Relaxed structures from a DFT study of the P vacancy at the In core of the 90° Shockley partial in InP (F-43m)

They can include metastable forms and reference structures, such as a clean host or a free molecule. Learned potentials proposed many of the starting structures, and made any amorphous part.

The defect in the dipole's cell (In288P287, net moment 1 μB), relaxed in r2SCAN:
575
Lattice="20.4103 -20.5032 0.021 22.9027 20.5032 -0.0398 0 0 16.707" pbc="T T T"
P 21.239 -17.518 0.02
In 23.634 -16.658 0.019
P 16.285 -14.084 0.02
P 23.523 -14.1 0.01
In 18.706 -13.236 0.015
P 11.416 -10.666 0.029
P 18.676 -10.672 0.013
In 13.833 -9.778 0.023
In 21.093 -9.824 0.007
P 21.134 -7.262 0.009
P 28.305 -7.27 -0.002
P 13.872 -7.188 0.011
In 8.937 -6.388 0.013
In 16.322 -6.371 0.027
In 23.546 -6.402 0.001
In 30.705 -6.428 0.015
P 30.784 -3.864 -0.005
P 37.692 -3.915 0
P 16.444 -3.808 0.044
P 23.686 -3.841 -0.004
In 3.956 -2.982 0.007
In 18.903 -2.966 0.021
In 1.156 0.432 0.032
In 21.693 0.445 0.014
P 36.89 2.94 0.008
P 22.053 2.989 0
P 15.024 3.148 -0.012
In 17.404 3.932 0
In 24.477 3.861 -0.011
In 39.302 3.856 -0.012
P 24.592 6.417 -0.004
P 31.886 6.356 0.035
P 17.447 6.467 0.003
In 34.309 7.248 0.001
In 19.84 7.299 -0.004
In 27.015 7.258 -0.001
P 12.651 9.801 -0.019
P 19.839 9.847 0.003
P 27.047 9.821 -0.004
In 15.044 10.643 0.026
In 22.236 10.697 -0.006
In 29.466 10.67 0.007
P 29.431 13.236 -0.014
P 22.18 13.252 -0.007
In 17.391 14.044 -0.004
In 24.582 14.102 -0.016
P 24.454 16.658 -0.026
In 19.64 17.503 -0.02
P 3.58 -0.439 0.073
P 19.259 -0.424 0.071
In 31.877 3.771 0.094
P 15.005 13.188 0.076
In 14.729 0.625 0.156
In 33.192 -3.079 0.26
In 12.077 0.864 0.789
P 33.941 -0.609 0.87
P 35.998 -0.617 1.762
P 12.69 -3.604 2.005
P 30.024 -0.498 1.972
In 25.369 0.442 1.983
P 11.435 3.014 2.003
In 9.071 7.275 2.034
P 17.636 -17.503 2.108
In 20.046 -16.648 2.107
P 19.918 -14.092 2.101
P 27.101 -14.094 2.078
In 15.028 -13.266 2.108
In 22.325 -13.243 2.096
P 15.033 -10.679 2.105
P 22.288 -10.685 2.092
P 29.453 -10.688 2.077
In 31.86 -9.894 2.083
In 10.213 -9.778 2.121
In 17.463 -9.823 2.104
In 24.689 -9.827 2.09
P 31.843 -7.36 2.085
P 17.513 -7.253 2.112
P 24.719 -7.272 2.087
P 10.22 -7.182 2.106
In 19.943 -6.404 2.099
In 27.12 -6.427 2.081
In 12.646 -6.262 2.07
P 27.22 -3.869 2.067
P 5.204 -3.833 2.107
P 20.087 -3.844 2.103
In 36.512 -3.128 2.105
In 22.515 -2.971 2.08
In 29.617 -3.04 2.075
In 7.607 -2.924 2.089
In 15.261 -2.864 2.115
P 22.922 -0.43 2.061
In 4.823 0.426 2.143
In 40.86 0.449 2.069
P 4.424 2.971 2.079
P 18.478 2.988 2.103
P 25.702 2.988 2.059
In 35.548 3.712 2.087
In 28.163 3.815 2.063
In 6.8 3.858 2.057
In 20.882 3.853 2.094
In 13.799 3.951 2.072
P 35.508 6.316 2.078
P 20.994 6.412 2.09
P 28.24 6.385 2.079
P 13.842 6.482 2.076
In 30.676 7.229 2.126
In 16.248 7.275 2.095
In 23.398 7.275 2.087
P 16.244 9.818 2.111
P 23.428 9.835 2.087
P 30.702 9.815 2.096
In 18.634 10.677 2.096
In 25.839 10.688 2.084
P 18.579 13.227 2.098
P 25.8 13.25 2.078
In 20.967 14.094 2.084
In 28.212 14.11 2.073
P 20.836 16.648 2.073
In 23.222 17.514 2.062
P 22.864 20.063 2.061
In 34.225 -6.533 2.212
P 7.293 -0.385 2.227
In 18.104 0.444 2.189
P 33.032 2.881 2.235
P 15.647 -0.348 2.321
P 34.163 -3.999 2.384
In 32.337 0.405 2.598
In 28.817 0.42 4.016
In 37.077 0.419 4.04
P 30.63 -4.076 4.147
P 26.427 -0.444 4.119
P 39.569 -0.431 4.081
P 7.951 2.994 4.142
P 14.91 3.003 4.149
In 39.29 3.837 4.146
In 10.29 3.929 4.145
P 10.28 6.465 4.114
In 19.628 17.532 4.15
P 21.247 -17.518 4.191
In 23.647 -16.665 4.185
P 16.276 -14.102 4.191
P 23.516 -14.111 4.182
In 25.911 -13.261 4.173
In 18.697 -13.249 4.187
P 11.418 -10.684 4.203
P 18.675 -10.686 4.186
P 25.857 -10.71 4.175
In 28.253 -9.879 4.17
In 13.827 -9.769 4.181
In 21.09 -9.834 4.181
P 21.135 -7.275 4.181
P 28.244 -7.34 4.172
P 13.854 -7.17 4.164
In 30.656 -6.596 4.18
In 16.311 -6.362 4.194
In 23.542 -6.408 4.172
In 8.979 -6.342 4.203
P 23.674 -3.852 4.166
P 37.689 -3.886 4.218
P 16.427 -3.797 4.203
P 8.923 -3.73 4.201
In 11.429 -3.204 4.181
In 3.936 -2.993 4.192
In 18.899 -2.966 4.189
In 26.081 -2.991 4.151
P 3.571 -0.45 4.176
P 19.318 -0.431 4.236
In 1.155 0.433 4.168
In 21.758 0.438 4.17
P 29.353 2.94 4.173
P 22.076 2.986 4.169
P 36.852 2.97 4.161
In 24.499 3.849 4.154
In 17.302 3.85 4.186
P 17.404 6.406 4.186
P 24.608 6.411 4.166
P 31.876 6.35 4.238
In 34.31 7.225 4.173
In 12.668 7.302 4.167
In 19.801 7.264 4.178
In 27.03 7.262 4.166
P 12.643 9.835 4.17
P 19.822 9.819 4.182
P 27.064 9.831 4.168
In 15.052 10.626 4.208
In 22.219 10.683 4.175
In 29.485 10.694 4.18
P 22.169 13.24 4.173
P 29.464 13.274 4.165
In 17.386 14.064 4.193
In 24.57 14.094 4.165
P 24.438 16.649 4.154
In 8.665 0.49 4.282
In 31.851 3.768 4.318
P 15.022 13.16 4.257
In 14.22 0.505 4.382
In 32.919 -3.127 4.459
P 32.225 -0.638 5.049
In 11.389 0.417 5.397
P 30.16 -0.649 5.916
In 29.567 -3.142 6.221
P 36.095 -0.478 6.183
P 7.157 -0.412 6.201
In 4.749 0.427 6.247
In 40.812 0.434 6.18
In 25.341 0.453 6.238
P 11.467 2.95 6.155
P 4.421 2.977 6.248
In 28.131 3.842 6.24
In 6.804 3.851 6.233
In 13.811 3.913 6.232
In 9.082 7.263 6.218
P 20.829 16.663 6.242
In 23.217 17.528 6.238
P 22.858 20.077 6.202
P 17.609 -17.512 6.277
In 20.027 -16.664 6.275
P 19.905 -14.104 6.277
P 27.106 -14.098 6.259
In 22.314 -13.256 6.27
In 15.068 -13.227 6.281
P 15.048 -10.653 6.265
P 22.276 -10.697 6.271
P 29.454 -10.696 6.258
In 31.854 -9.876 6.286
In 10.215 -9.791 6.295
In 17.476 -9.816 6.273
In 24.676 -9.838 6.259
P 17.524 -7.253 6.266
P 24.699 -7.285 6.264
P 31.837 -7.342 6.293
P 10.223 -7.197 6.291
In 27.102 -6.459 6.262
In 19.951 -6.405 6.268
In 12.662 -6.317 6.279
P 27.171 -3.906 6.251
P 5.194 -3.85 6.275
P 20.097 -3.849 6.266
P 12.731 -3.697 6.302
In 22.522 -2.978 6.259
In 36.479 -3.02 6.29
In 7.59 -2.925 6.313
In 15.265 -2.869 6.3
P 22.927 -0.438 6.254
In 18.079 0.443 6.302
P 18.48 2.984 6.266
P 25.686 2.997 6.251
In 20.887 3.846 6.255
In 35.635 3.828 6.292
P 20.997 6.407 6.261
P 28.232 6.405 6.262
P 35.556 6.397 6.263
P 13.837 6.454 6.251
In 16.237 7.268 6.278
In 23.403 7.267 6.254
In 30.666 7.25 6.309
P 16.241 9.813 6.299
P 23.43 9.827 6.259
P 30.697 9.827 6.276
In 18.631 10.673 6.271
In 25.841 10.678 6.258
P 18.582 13.223 6.277
P 25.797 13.24 6.251
In 20.964 14.106 6.257
In 28.208 14.097 6.258
In 34.228 -6.52 6.358
P 15.611 -0.336 6.391
P 33.208 2.943 6.405
P 34.168 -3.987 6.463
In 33.749 0.443 6.791
P 10.711 -0.409 7.885
P 26.63 -0.438 8.247
In 29.13 0.421 8.167
In 25.906 -13.222 8.33
P 25.871 -10.673 8.345
In 28.273 -9.84 8.344
P 13.889 -7.226 8.341
P 30.728 -3.904 8.348
P 16.467 -3.831 8.349
In 26.094 -2.966 8.338
In 11.259 -2.871 8.302
P 19.341 -0.441 8.337
P 39.73 -0.44 8.308
In 1.164 0.429 8.335
In 8.315 0.408 8.302
In 21.752 0.443 8.327
In 37.307 0.375 8.275
P 7.957 2.969 8.316
P 22.071 2.991 8.345
P 29.396 2.965 8.303
P 15.007 3.125 8.332
In 39.288 3.846 8.34
In 10.322 3.853 8.256
In 24.491 3.862 8.339
P 10.275 6.408 8.289
P 24.6 6.418 8.348
In 12.657 7.27 8.339
P 12.648 9.805 8.342
In 22.236 10.702 8.347
P 29.441 13.242 8.348
P 22.181 13.258 8.343
In 24.584 14.109 8.34
P 24.457 16.666 8.323
In 19.62 17.51 8.336
P 21.24 -17.521 8.36
In 23.637 -16.665 8.352
P 16.28 -14.092 8.373
P 23.52 -14.106 8.353
In 18.699 -13.241 8.369
P 11.417 -10.679 8.388
P 18.672 -10.676 8.366
In 13.839 -9.805 8.362
In 21.088 -9.826 8.36
P 21.13 -7.265 8.363
P 28.283 -7.29 8.353
In 30.68 -6.455 8.371
In 8.949 -6.376 8.383
In 16.331 -6.387 8.357
In 23.542 -6.403 8.355
P 37.668 -3.892 8.373
P 8.86 -3.818 8.383
P 23.684 -3.841 8.35
In 3.961 -2.977 8.37
In 18.92 -2.975 8.357
P 3.609 -0.431 8.359
P 36.879 2.934 8.359
In 17.379 3.919 8.356
P 31.885 6.351 8.393
P 17.447 6.459 8.362
In 34.312 7.234 8.361
In 19.837 7.298 8.352
In 27.022 7.259 8.353
P 19.84 9.847 8.359
P 27.052 9.823 8.351
In 15.041 10.648 8.386
In 29.471 10.675 8.366
P 14.997 13.191 8.436
In 17.376 14.067 8.359
In 31.88 3.766 8.456
In 33.108 -3.061 8.587
In 14.599 0.605 8.565
P 33.818 -0.646 9.122
In 12.104 0.586 9.775
P 35.966 -0.527 10.243
P 12.753 -3.724 10.294
In 25.387 0.44 10.337
P 27.094 -14.063 10.411
In 22.325 -13.244 10.442
P 22.283 -10.686 10.446
P 29.457 -10.697 10.424
In 31.86 -9.886 10.443
In 24.685 -9.829 10.438
P 31.846 -7.354 10.442
P 24.71 -7.273 10.443
In 27.111 -6.429 10.437
In 12.665 -6.301 10.398
P 27.204 -3.872 10.43
In 22.516 -2.968 10.436
In 29.602 -3.043 10.435
In 15.277 -2.92 10.425
P 29.99 -0.501 10.36
P 22.94 -0.428 10.407
In 4.825 0.431 10.443
In 40.878 0.445 10.405
P 4.409 2.973 10.419
P 11.438 3.015 10.365
P 18.511 2.992 10.44
P 25.711 2.988 10.413
In 28.171 3.812 10.418
In 6.768 3.898 10.368
In 13.791 3.946 10.397
In 20.905 3.863 10.438
P 35.512 6.302 10.437
P 21.007 6.419 10.44
P 28.245 6.384 10.433
P 13.846 6.479 10.438
In 9.082 7.263 10.369
In 16.248 7.279 10.448
In 23.409 7.284 10.438
P 23.436 9.843 10.438
In 18.633 10.682 10.447
In 25.847 10.698 10.437
P 18.579 13.232 10.447
P 25.811 13.26 10.43
In 20.966 14.098 10.433
In 28.225 14.125 10.437
P 20.837 16.65 10.417
In 23.221 17.517 10.408
P 22.885 20.067 10.377
P 17.632 -17.505 10.457
In 20.041 -16.65 10.45
P 19.918 -14.092 10.452
In 15.029 -13.272 10.465
P 15.034 -10.685 10.458
In 10.213 -9.775 10.478
In 17.461 -9.823 10.457
P 17.509 -7.253 10.46
P 10.229 -7.185 10.465
In 19.938 -6.403 10.452
P 5.226 -3.817 10.465
P 20.087 -3.841 10.455
In 36.501 -3.019 10.469
In 7.646 -2.917 10.497
P 7.291 -0.373 10.507
P 15.928 -0.441 10.494
In 18.294 0.436 10.469
In 35.564 3.691 10.461
In 30.681 7.227 10.486
P 16.244 9.821 10.467
P 30.705 9.813 10.453
In 34.221 -6.495 10.566
P 33.04 2.863 10.59
P 34.16 -3.964 10.706
In 32.333 0.379 10.913
P 12.339 -0.439 12.167
In 37.222 0.417 12.34
In 28.802 0.425 12.399
P 21.236 -17.518 12.539
In 23.633 -16.661 12.529
P 23.515 -14.107 12.531
In 25.907 -13.251 12.517
In 18.706 -13.238 12.542
P 18.675 -10.674 12.545
P 25.858 -10.701 12.525
In 28.256 -9.877 12.514
In 13.83 -9.771 12.538
In 21.091 -9.826 12.537
P 21.128 -7.265 12.541
P 28.248 -7.336 12.522
P 13.856 -7.183 12.518
In 30.658 -6.585 12.532
In 16.307 -6.367 12.547
In 23.538 -6.405 12.532
P 30.64 -4.065 12.504
P 37.705 -3.872 12.545
P 23.667 -3.846 12.53
In 3.935 -2.989 12.538
In 18.896 -2.964 12.54
In 26.077 -2.989 12.518
In 11.639 -2.891 12.453
P 3.564 -0.444 12.486
P 26.411 -0.44 12.496
P 39.703 -0.427 12.483
In 1.154 0.434 12.496
In 14.717 0.42 12.545
In 21.804 0.441 12.53
P 29.354 2.942 12.535
P 14.93 2.984 12.475
P 22.091 2.993 12.52
P 36.881 2.97 12.536
P 7.881 3.121 12.488
In 17.32 3.844 12.518
In 39.301 3.848 12.506
In 10.281 3.934 12.462
In 24.51 3.857 12.506
P 17.411 6.4 12.533
P 24.618 6.42 12.518
P 10.27 6.474 12.47
In 34.312 7.224 12.524
In 12.662 7.3 12.522
In 19.806 7.263 12.526
In 27.038 7.276 12.517
P 12.645 9.835 12.526
P 19.825 9.817 12.53
P 27.079 9.847 12.52
In 22.222 10.684 12.526
In 29.5 10.725 12.531
P 22.171 13.24 12.521
P 29.506 13.309 12.517
In 17.39 14.081 12.538
In 24.572 14.096 12.515
P 24.437 16.651 12.501
In 19.654 17.536 12.505
P 16.287 -14.089 12.55
P 11.419 -10.687 12.556
In 9.023 -6.245 12.552
P 16.426 -3.803 12.553
P 9.066 -3.637 12.553
P 19.379 -0.436 12.59
P 31.882 6.336 12.595
In 15.051 10.64 12.559
P 15.024 13.176 12.604
In 8.316 0.602 12.662
In 31.862 3.747 12.672
In 32.934 -3.114 12.794
P 32.257 -0.626 13.432
In 10.804 0.585 13.879
P 30.183 -0.633 14.283
P 36.182 -0.472 14.492
P 11.442 3.008 14.541
P 17.624 -17.508 14.639
In 20.037 -16.655 14.634
P 19.915 -14.096 14.632
P 27.088 -14.062 14.624
In 22.324 -13.25 14.625
In 15.073 -13.211 14.637
P 22.283 -10.691 14.625
P 29.455 -10.678 14.609
P 15.046 -10.635 14.633
In 31.858 -9.864 14.637
In 10.213 -9.778 14.639
In 17.475 -9.801 14.633
In 24.684 -9.836 14.617
P 24.707 -7.281 14.619
P 31.848 -7.327 14.644
P 10.227 -7.188 14.635
P 17.513 -7.236 14.636
In 27.111 -6.453 14.614
In 19.943 -6.395 14.631
In 12.662 -6.304 14.626
P 27.192 -3.899 14.61
P 5.197 -3.849 14.618
P 20.079 -3.836 14.633
P 12.742 -3.718 14.641
In 29.589 -3.124 14.578
In 22.509 -2.972 14.621
In 36.517 -3.019 14.623
In 7.602 -2.925 14.601
P 6.977 -0.436 14.602
P 22.901 -0.429 14.65
In 4.611 0.424 14.626
In 40.905 0.445 14.555
In 25.317 0.459 14.612
P 4.383 2.982 14.609
P 18.49 2.989 14.612
P 25.68 3.001 14.61
In 20.897 3.85 14.603
In 35.659 3.845 14.639
In 6.748 3.896 14.601
In 13.826 3.867 14.572
In 28.126 3.852 14.593
P 13.84 6.419 14.592
P 21.001 6.41 14.612
P 28.23 6.413 14.615
P 35.561 6.41 14.62
In 9.07 7.281 14.562
In 16.234 7.261 14.62
In 23.406 7.27 14.604
P 16.24 9.808 14.644
P 23.431 9.829 14.611
P 30.699 9.831 14.625
In 18.632 10.666 14.617
In 25.842 10.68 14.607
P 18.588 13.216 14.615
P 25.798 13.24 14.601
In 20.971 14.098 14.61
In 28.209 14.1 14.595
P 20.843 16.653 14.597
In 23.228 17.524 14.593
P 22.927 20.079 14.575
In 34.239 -6.505 14.708
In 15.251 -2.924 14.666
P 15.708 -0.393 14.739
In 18.158 0.443 14.656
In 30.666 7.253 14.655
P 34.195 -3.963 14.806
P 33.235 2.936 14.772
In 33.877 0.451 15.122
P 10.46 -0.506 16.223
In 29.116 0.432 16.513
In 37.374 0.402 16.548
In 11.246 -2.923 16.608
P 26.622 -0.435 16.606
In 10.285 3.925 16.62
P 10.263 6.457 16.65
In 25.909 -13.217 16.712
P 25.88 -10.666 16.709
In 28.282 -9.824 16.699
P 8.838 -3.831 16.706
In 26.096 -2.964 16.688
P 39.772 -0.443 16.659
In 8.123 0.421 16.686
P 7.937 2.988 16.661
P 29.392 2.974 16.654
In 12.667 7.264 16.676
